Task: estimate the PBEsol result for InGa2As3 [P21].
Answer: lattice constant a 4.093 Å, lattice constant b 6.751 Å and lattice constant c 10.90 Å